{"compound": "*WOBr2 → *WOBr + *Br over W(110)", "method": "rev-vdW-DF2", "remark": "an earlier saddle may be higher", "breaking W-Br bond distance at the TS [Å]": 3.60, "transition-state imaginary-mode wavenumber with immobile slab atoms, sign dropped [cm⁻¹]": 23, "q_Bader(ads) at the TS [e]": -1.12, "ΔZPE‡ (forward) [eV]": 0.00}